Crystal  Space group  Case  Method  Remark  Result
amorphous In-Zn-O with In:Zn = 1:5  -  Zn atom (bonded to 4 O at 1.88 to 2.08 Å), pristine structure from quench run 3  LAK on r2SCAN geometries  such values missed their lab check; a learned potential made the glass  ⁶⁷Zn C_Q 49.7 MHz
anatase TiO2  I41/amd  Al on Ti's site next to F on O's site, charge +1, spin 1/2, about C1 symmetry, nucleus: O with 1 Al at 1.94 Å and 2 Ti at 2.07 to 2.28 Å, with the most spin  hybrid DFT (HSE06)  a lower, rearranged state exists  isotropic ¹⁷O HFCC -50.8 MHz; uniaxial hyperfine constant b of the oxygen-17 nucleus (A∥ = a + 2b) -131 MHz; oxygen-17 quadrupole coupling constant (QCC) -14.6 MHz; asymmetry parameter of the electric-field-gradient (EFG) tensor 0.22; Voronoi atomic spin population ρ 0.892 electrons; net s-electron spin within the atom's projector augmented-wave sphere 0.013 electrons
a bilayer of SnSSe (S-Sn-Se from the bottom) in AbC AbC stacking  -  sites lettered from the bottom, anions in capitals  DFT (LDA)  not checked against measurements  interlayer spacing d (between the facing atomic planes) 2.734 Å; change in electrostatic potential from the bottom vacuum to the top vacuum 439.2 mV; interlayer shear mode frequency in the rigid-layer approximation 22.7 cm⁻¹; rigid-layer breathing mode frequency 30.9 cm⁻¹
6L WSe2 stacked AbA CaC AbA CaC AbA BcB  -  stacking listed bottom to top, anions in uppercase  optB86b-vdW  not checked against measurements; sensitive to the choice of valence shells  binding energy per pair of adjacent layers 24.84 meV Å⁻²
a-InGaZnO (In:Ga:Zn = 2:3:1)  -  O atom (bonded to 1 In and 2 Ga; 2.98 Å from the defect) at an O vacancy (charge 0; the missing O was bonded to 2 In and 2 Ga; nearest metals In at 1.9 Å, Ga at 1.9 Å, Ga at 2.4 Å, In at 2.4 Å and In at 3.6 Å)  DFT (r2SCAN)  not checked against measurements; a learned potential made the glass; with the core hole its sign may differ  O 1s XPS binding energy shift (initial-state approximation) referenced to the mean of all O sites in the defect-free film 0.04 eV; change in the atom's initial-state O 1s binding energy on introducing the defect -0.15 eV
4H-silicon carbide  -  defect pair of a scandium substitutional on silicon and an oxygen interstitial, lowest formation energy configuration for each q  hybrid DFT (HSE06)  not checked against measurements  ε(0/−) − E_v 1.16 eV; pressure coefficient of the (0/-1) charge transition level with respect to the valence band edge 2 meV/GPa; linear pressure coefficient of E_CBM − ε(0/-1) 0 meV/GPa
bare monoclinic HfO2(001)  -  Hf atom (bonded to 4 Cl, and to 2 O of the surface) of intact adsorbed HfCl4, coverage 0.95 per nm²  PBEsol ΔSCF on r2SCAN+rVV10 geometries  not checked against measurements; the surface is metastable, as it has a lower form; partly dissociated, with a bond stretched by over 18%; a bond of the surface opens; less sure for a transition metal in a compound  Hf 4f7/2 chemical shift referenced to the hafnium atom bonded to 4 Cl in the free HfCl4 molecule -1.87 eV
BN (boron nitride)  F-43m  chromium substitutional on boron, charge 0, spin 3/2, about C2v symmetry, nucleus: B with 4 N at 1.53 to 1.59 Å, 2.55 Å from the atom with the most spin, mean of 4 alike  r2SCAN on HSE06 geometries  in a test radical the isotropic part was over 25% off the all-electron value  isotropic ¹¹B hyperfine coupling constant 4.61 MHz; ¹¹B anisotropic hyperfine constant b (A∥ = a + 2b) 1.47 MHz
ordered In0.75Al0.25As  P-43m  gadolinium substitutional on indium, alloy with an ordered atomic arrangement  r2SCAN+rVV10  -  closest gadolinium–arsenic distance, charge state 0 2.77 Å; magnitude of the Gd displacement from its lattice site for defect charge 0 0.03 Å
atomic hydrogen adsorbed on the Al-terminated (110) surface of Al3Ti with 11.4 preadsorbed chlorine atoms per nm²  -  periodic surface cell of 1.4 square nanometres  optB88-vdW//rev-vdW-DF2  the same calculation in rev-vdW-DF2 missed its lab check on clean surfaces; the surface itself rearranges; the layer rearranges into a lower form than its reference; an adsorbed state may be short-lived; the layer has a lower arrangement that the search missed; may include a further rebuilding of the surface  formation energy with H2(g) as the reference state -0.30 eV; ΔΔE_ads vs. clean surface (positive = weaker binding) -0.16 eV
hydrogen-passivated Si0.5Ge0.5(100)-2×1 surface with a single H bonded to every dimer atom  -  etch step (*Ge)GeH3 + *Ge-H → *Ge + *Ge + GeH4(g) (GeH4 leaving, with a neighbour's H; once the site has reacted with 2 H2), lateral cell size: 1.22 nm²  RPBE//r2SCAN+rVV10  r2SCAN+rVV10 missed its lab check on barriers; one random arrangement of the alloy  kinetic barrier 1.38 eV
the aqueous oxidation of the Ge-Ge bond of GeH2(GeH3)-GeH3 (a cluster model of germanium) by H2O2  -  3 further explicit waters, etchant at 1 mol/L, one-step oxidation  PBE0-D3(BJ)/SMD//B3LYP-D4  this method missed its lab check  transition-state Gibbs free energy relative to separated reactants, formation of 2 Ge-O bonds with Ge-Ge and O-O cleavage at 25 °C 167.7 kJ mol⁻¹
Pt_Ti in a-Ti35Al15N50  -  averaged over sites  DFT (r2SCAN)  not checked against measurements; a learned potential made the glass  E_f of the substitutional defect relative to bulk Pt and bulk Ti 3.11 eV
pristine (1-102) face of the α polymorph of Al2O3  -  ordered monolayer of the alcohol C10H5F17O (R-OH → RO* + H*, R = 1H,1H,2H,2H-perfluorodecyl, H* on a surface anion), packing density 3.08 molecules/nm², 3 per supercell  rev-vdW-DF2  this kind of calculation missed its lab check; such tilts were far too large  average tail tilt angle from the surface normal 43 deg
reaction Hf(NH3)Cp2Cl* → Hf(NH2)Cp2Cl* + H* on Hf/N-terminated HfN(100)  -  -  harmonic transition-state theory on optB88-vdW//rev-vdW-DF2  the same calculation in rev-vdW-DF2 missed its lab check on barriers  log10(k_f/s⁻¹) at 200 °C 4.8; log10(k_f/s⁻¹) at 300 °C 6.3; log10(k_f/s⁻¹) at 400 °C 7.3; log10 k_b (s⁻¹ per site, unit coverages) at 300 °C -17.1
O interstitial in 10:1:1 (In:Ga:Zn) amorphous In-Ga-Zn oxide  -  site where the 0 charge state forms a peroxide anion, each O coordinated to two In, at 2.17 and 2.21 Å for one O and 2.16 and 2.24 Å for the other  HSE06 (relaxed in HSE06)  a learned potential made the glass; not checked against measurements, and a related check on crystals missed; one site in one model  E_c − ε(−/2−) 0.83 eV; ε(−/2−) − E_v 1.27 eV